{"compound": "ZnAg2Br4", "space_group": "Fd-3m, cubic", "method": "r2SCAN+rVV10, quasi-harmonic to first order", "average linear CTE at 300 K (r2SCAN) [ppm/°C]": 14.5, "mean linear CTE (300–1000 K, r2SCAN) [ppm/°C]": 14.8, "mode-averaged Grüneisen parameter at 300 K calculated with the r²SCAN functional": 1.24}